Computed values

* magnesium nickel manganese oxide (MgNiMn3O8) (R-3m): r2SCAN+U root mean square atomic displacement (Mg, ∥ c, 298 K) 0.105 Å, rms displacement of Mg perpendicular to c at 298 K 0.061 Å, root mean square atomic displacement (Ni, ∥ c, 298 K) 0.061 Å, rms displacement of Ni perpendicular to c at 298 K 0.072 Å, root mean square atomic displacement (Mn, ∥ c, 298 K) 0.069 Å, rms displacement of Mn perpendicular to c at 298 K 0.051 Å